With DFT-r2SCAN, we obtain for MnFe3PtB4 (P42mc) a ρ of 9.36 g/cc, an E_hull (compound itself excluded from the hull) of 61 meV/atom, an atomization energy per atom of 5.58 eV/atom and an electronic DOS g(E_F) of 0.53 per eV per atom. With DFT-r2SCAN, we obtain for Ag2Mg2SiO5 (Ama2) a ρ of 4.94 g/cc, an E_hull (compound itself excluded from the hull) of 24 meV/atom and an atomization energy per atom of 4.98 eV/atom. With r2SCAN+rVV10, we obtain for triclinic ClF₃Tc (P1̄) a ρ of 3.88 g/cc and an atomization energy per atom of 4.11 eV/atom. Calculations on RuIrO5 (Cmc21) with r2SCAN+rVV10 yield a ρ of 8.01 g/cc, an atomization energy per atom of 4.95 eV/atom and an electronic DOS g(E_F) of 0.381 per eV per atom.